Q: What does transition-state theory on ωB97M-V//r2SCAN+rVV10 give for the reaction O-H* + hexyne → O-(hexyne·H)* (hexyne = 3-hexyne) on a-Ta$_2$O$_5$ with a surface OH coverage of 4.7 per nm² (1.27 nm² cell, gas at 10 Pa) (remark: r2SCAN+rVV10 missed its lab check on sticking probabilities; a lower path may exist; one patch of a glass that a learned potential made; the saddle may be that of another motion; the slab has a lower form)?
A: The log10 of net reaction events per site per second at 150 °C, disregarding competing reactions is -9.1, the log10 of net reaction events per site per second at 250 °C, disregarding competing reactions is -7.7, the log10 of net reaction events per site per second at 350 °C, disregarding competing reactions is -6.7 and the log10 of net reaction events per site per second at 450 °C, disregarding competing reactions is -5.9.

Task: estimate the transition-state theory on rev-vdW-DF2//r2SCAN+rVV10 result for the reaction N-H* + Hf(MeCp)2Me(OMe) → N-Hf(MeCp)2(OMe)* + CH4 (Hf(MeCp)2Me(OMe) = methoxo(methyl)bis(methylcyclopentadienyl)hafnium) on NH$_2$/NH-terminated amorphous Si$_3$N$_4$ (4.3 NH$_2$/nm², 4.3 NH/nm²) (1.16 nm² cell, gas at 10 Pa) (remark: this method missed its lab check on sticking probabilities; its edge-sharing tetrahedra may be unusually reactive; one patch of a glass that a learned potential made; the slab has a lower form; with estimated vibrations).
Answer: log10 of net reaction events per site per second at 150 °C, disregarding competing reactions -6.8, log10 of net reaction events per site per second at 250 °C, disregarding competing reactions -6.4, log10 of net reaction events per site per second at 350 °C, disregarding competing reactions -6.1 and log10 of net reaction events per site per second at 450 °C, disregarding competing reactions -5.9

Task: estimate the transition-state theory on r2SCAN+rVV10 result for the reaction Hf(NMe2)4 → Hf(NMe2)3* + NMe2* (Hf(NMe2)4 = tetrakis(dimethylamido)hafnium) on clean tungsten (110) surface (1.13 nm² cell, gas at 10 Pa) (remark: this method missed its lab check on sticking probabilities; a higher saddle may lie on the way; the product can fall back, so it assumes a further step that takes 1 s; with estimated vibrations).
Answer: log10 of net reaction events per site per second at 150 °C, disregarding competing reactions 3.8, log10 of net reaction events per site per second at 250 °C, disregarding competing reactions 3.3, log10 of net reaction events per site per second at 350 °C, disregarding competing reactions 2.8 and log10 of net reaction events per site per second at 450 °C, disregarding competing reactions 2.5

Task: estimate the transition-state theory on ωB97M-V//r2SCAN+rVV10 result for the reaction O-H* + HfCp(NMe2)3 → O-Hf(C5H5)(NMe2)2* + HNMe2 (HfCp(NMe2)3 = (cyclopentadienyl)tris(dimethylamido)hafnium) at a full inhibitor layer of CF3COOH (bound by CF3COOH + OH* → C2O2F3* + H2O; 4.2 per nm²) on a-HfO$_2$ with a surface OH coverage of 6.7 per nm² (1.19 nm² cell, gas at 10 Pa) (remark: not checked against measurements; a surface atom is drawn up, over an unknown barrier; an unconfirmed saddle; one patch of a glass that a learned potential made; with estimated vibrations).
Answer: log10 of net reaction events per site per second at 150 °C, disregarding competing reactions -17.2, log10 of net reaction events per site per second at 250 °C, disregarding competing reactions -14.8 and log10 of net reaction events per site per second at 350 °C, disregarding competing reactions -13.1

Task: estimate the transition-state theory on HSE06-D3(BJ)//r2SCAN+rVV10 result for the reaction [C2H3O2]* + Ru(tmm)(CO)3 → [C2H3O2]Ru(tmm)(CO)2* + CO (Ru(tmm)(CO)3 = tricarbonyl(trimethylenemethane)ruthenium) at a full inhibitor layer of acetic acid (bound by AcOH + OH* → C2H3O2* + H2O; 4.5 per nm²) on hydroxylated m-ZrO$_2$(-111) surface (4.5 bridging OH/nm²) (1.33 nm² cell, gas at 10 Pa) (remark: not checked against measurements; with estimated vibrations).
Answer: log10 of net reaction events per site per second at 150 °C, disregarding competing reactions -17.9, log10 of net reaction events per site per second at 250 °C, disregarding competing reactions -14.6 and log10 of net reaction events per site per second at 350 °C, disregarding competing reactions -12.4

Task: estimate the transition-state theory on optB88-vdW//r2SCAN+rVV10 result for the reaction [C8H10N]* + HfCp(NMe2)3 → NMe2* + [C8H10N]Hf(C5H5)(NMe2)2* (HfCp(NMe2)3 = (cyclopentadienyl)tris(dimethylamido)hafnium) at a full inhibitor layer of N,N-dimethylaniline (bound by PhNMe2 → C8H10N* + ½ H2; 1.9 per nm²) on clean ruthenium (0001) surface (1.57 nm² cell, gas at 10 Pa) (remark: not checked against measurements; from a constrained structure, not a true saddle; the final products' energy is unknown; with estimated vibrations).
Answer: log10 of net reaction events per site per second at 150 °C, disregarding competing reactions -58.7, log10 of net reaction events per site per second at 250 °C, disregarding competing reactions -48.8 and log10 of net reaction events per site per second at 350 °C, disregarding competing reactions -42.1

Q: What does transition-state theory on rev-vdW-DF2//r2SCAN+rVV10 give for the reaction CH3S* + H2O → MeSH + OH* at a full inhibitor layer of methanethiol (bound by MeSH → CH3S* + ½ H2; 6.1 per nm²) on clean copper (111) surface (1.48 nm² cell, gas at 10 Pa) (remark: r2SCAN+rVV10 missed its lab check on layers' densities and losses; a higher saddle may lie on the way; a lower path may exist)?
A: The log10 of net reaction events per site per second at 150 °C, disregarding competing reactions is -7.4, the log10 of net reaction events per site per second at 250 °C, disregarding competing reactions is -5.7, the log10 of net reaction events per site per second at 350 °C, disregarding competing reactions is -4.7 and the log10 of net reaction events per site per second at 450 °C, disregarding competing reactions is -4.0.

Task: estimate the transition-state theory on HSE06-D3(BJ)//r2SCAN+rVV10 result for the reaction O-H* + Ge2H6 → O-GeH3* + GeH4 on methyl-terminated amorphous SiO$_2$ with residual OH (2.8 Si-CH$_3$ and 1.4 OH per nm²), a model of SiOCH (1.45 nm² cell, gas at 10 Pa) (remark: r2SCAN+rVV10 missed its lab check on sticking probabilities; one patch of a glass that a learned potential made; the slab may have a lower form; with estimated vibrations).
Answer: log10 of net reaction events per site per second at 150 °C, disregarding competing reactions -18.3, log10 of net reaction events per site per second at 250 °C, disregarding competing reactions -14.7, log10 of net reaction events per site per second at 350 °C, disregarding competing reactions -12.2 and log10 of net reaction events per site per second at 450 °C, disregarding competing reactions -10.5

Task: estimate the transition-state theory on ωB97M-V//r2SCAN+rVV10 result for the reaction O-H* + MoO2Cl2 → O-MoO2Cl* + HCl at a full inhibitor layer of CF3COOH (bound by CF3COOH + OH* → C2O2F3* + H2O; 3.6 per nm²), less one molecule per cell, on a-Al$_2$O$_3$ with a surface OH coverage of 7.2 per nm² (1.11 nm² cell, gas at 10 Pa) (remark: not checked against measurements; one patch of a glass that a learned potential made; the slab has a lower form; with estimated vibrations).
Answer: log10 of net reaction events per site per second at 250 °C, disregarding competing reactions 2.4, log10 of net reaction events per site per second at 400 °C, disregarding competing reactions 1.5 and log10 of net reaction events per site per second at 550 °C, disregarding competing reactions 1.0

Q: What does transition-state theory on optB88-vdW//r2SCAN+rVV10 give for the reaction MoO2Cl2 → MoO2Cl* + Cl* at a full inhibitor layer of trimethoxy(phenyl)silane (bound by SiPh(OMe)3 → SiC9H13O3* + ½ H2; 1.3 per nm²) on bare Mo(110) (1.54 nm² cell, gas at 10 Pa) (remark: not checked against measurements; an unconfirmed saddle; the product can fall back, so it assumes a further step that takes 1 s; with estimated vibrations)?
A: The log10 of net reaction events per site per second at 250 °C, disregarding competing reactions is 3.7, the log10 of net reaction events per site per second at 400 °C, disregarding competing reactions is 3.0 and the log10 of net reaction events per site per second at 550 °C, disregarding competing reactions is 2.5.

Task: estimate the transition-state theory on optB88-vdW//r2SCAN+rVV10 result for the reaction MoCl5 → MoCl4* + Cl* at a full inhibitor layer of aniline (bound by aniline + OH* → C6H6N* + H2O; 2.7 per nm²), less one molecule per cell, on a-TiO$_2$ with a surface OH coverage of 4.1 per nm² (1.46 nm² cell, gas at 10 Pa) (remark: not checked against measurements; one patch of a glass that a learned potential made; the product can fall back, so it assumes a further step that takes 1 s; with estimated vibrations).
Answer: log10 of net reaction events per site per second at 250 °C, disregarding competing reactions -3.3, log10 of net reaction events per site per second at 400 °C, disregarding competing reactions -3.9 and log10 of net reaction events per site per second at 550 °C, disregarding competing reactions -5.8

Task: estimate the transition-state theory on rev-vdW-DF2//r2SCAN+rVV10 result for the reaction [C2H6N]* + RuCp2 → C5H5* + [C2H6N]Ru(C5H5) (RuCp2 = bis(cyclopentadienyl)ruthenium) at a full inhibitor layer of bis(dimethylamino)dimethylsilane (bound by SiMe2(NMe2)2 → SiC4H12N* + C2H6N*; 1.1 per nm²) on clean TiN(100) surface (1.78 nm² cell, gas at 10 Pa) (remark: not checked against measurements; a structure isn't fully relaxed; an upper limit; assumes that the by-product leaves freely; from a constrained structure, not a true saddle; its electronic state is in doubt; the final products' energy is unknown; with estimated vibrations).
Answer: log10 of net reaction events per site per second at 150 °C, disregarding competing reactions -36.3, log10 of net reaction events per site per second at 250 °C, disregarding competing reactions -29.3 and log10 of net reaction events per site per second at 350 °C, disregarding competing reactions -24.5